With DFT-r2SCAN, we obtain for HfTa₃Nb₄ [Cmmm, No. 65] a volume per atom of 18.5 Å³/atom.

With DFT-r2SCAN, we obtain for Cr₂Ni₂C [R3̄m, No. 166] a volume per atom of 10.1 Å³/atom.